Computed values

Al8As3PSb4 (R-3m) by PBEsol → enthalpy of formation -0.1 eV/atom
SnGeSi4 (I-4m2), (100) surface, 4.0 Å film, hydrogen-capped by optPBE-vdW → IP 4.9 eV
Sr2Au3AgAl4 (C222), Cd substituting for Al (site 3 of 3), 1 in 12 by r²SCAN → unit-cell parameter a 6.328 Å, lattice parameter b 6.377 Å, cell length c 10.72 Å, mean distance between the dopant and its 5 nearest neighbours 2.806 Å, relative change in mean atomic volume 1.494 %
cubic NbC, Ce_Nb, substituted fraction x = 1/16 by PBEsol → near-Fermi-level density of states (DOS, window half-width ≈ 0.4 eV) 0.368 states/eV per atom
VNCl4 (P-1), neutral Cl-on-N antisite, 36-atom cell by rVV10 → total spin moment per cell 2 μ_B, highest spin moment of any atom 1.610 μ_B
scheelite-type BaMoO₄, Fe_Mo, substituted fraction x = 1/4 by GW (G0W0 from r²SCAN) → calculated width of the largest electronic gap close to E_F 4.063 eV, calculated occupied-unoccupied gap 4.063 eV; vs experimental value: undoped BaMoO4 (scheelite, I41/a): optical gap 4.3 eV (powder, solid-state synthesis at 900 C, crystallite size 154 nm, UV-Vis absorption)
InAlAsSb (Pmmn, no. 59), (1 0 0) face, 12.5 Å slab by GAM (remark: doubtful) → near-Fermi-level density of states (DOS, window half-width ≈ 0.2 eV) 0.364 states/eV per atom
MgHg₂Te₃ (Imm2, no. 44), (1 0 0) face, 9.2 Å slab by PBEsol → IP 5.2 eV
WPdNi6 (P4/mmm), neutral W vacancy, 32-atom cell by r²SCAN → near-Fermi-level density of states (DOS, window half-width ≈ 0.4 eV) 1.014 states/eV per atom, spin polarisation near the Fermi level -47.97 %, total spin moment per cell 8.953 μ_B, highest spin moment of any atom 0.688 μ_B
RbKZnGe (Amm2, no. 38), neutral Kᵢ, 32-atom supercell by r²SCAN+rVV10 (remark: doubtful) → total spin moment per cell 0.250 μ_B, highest spin moment of any atom 0.013 μ_B
Hg₂Zn₂S₃Se (Cm, no. 8) by vdW-DF-cx → harmonic mean of the directional hole effective masses 0.183 m_e
KScSe₂ (P3̄m1, no. 164), (101̄0) face, 13.6 Å slab by r²SCAN → surface formation energy 0.4 J/m²
Ta₃Nb₃S₈ (Pm, no. 6) by r²SCAN → mean Nb–neighbor distance (8 nearest neighbors) 2.619 Å, mean Ta–neighbor distance (8 nearest neighbors) 2.611 Å
V₃Cr₅ (P4/mmm, no. 123), (1 1 0) face, 10.1 Å slab by r²SCAN → calculated energy band gap 0.0 eV
CoNi2Zn (P4/mmm) by PET-OMat-S (machine-learned potential) → volume per atom 11 Å^3/atom
CoAu₂AgIn (P3m1, no. 156), (112̄0) face, 6.5 Å slab by PBEsol → near-Fermi-level density of states (DOS, window half-width ≈ 0.2 eV) 0.837 states/eV per atom, spin polarisation near the Fermi level -60.75 %, highest spin moment of any atom 1.730 μ_B